Crystal	Case	Functional	Remark	Isotropic ²⁷Al hyperfine coupling a [MHz]	Axial ²⁷Al hyperfine coupling b (A∥ = a + 2b) [MHz]
alpha-Al2O3	As_Al center, charge +1, spin 1/2, about C3 symmetry, nucleus: Al with 6 O at 1.83 to 2.02 Å, 2.73 Å from the atom with the most spin	DD-PBE0 on HSE06 geometries	this charge is never the stable one; the isotropic part lacks core polarization	-2.75	0.55